Computed values

With WC, we obtain for calcium hafnate (CaHfO$_3$) in R$\bar{3}$ (remark: doubtful: it includes the strain energy of another functional's geometry) a ΔE (vs. Imma phase) of 3.59 meV per atom.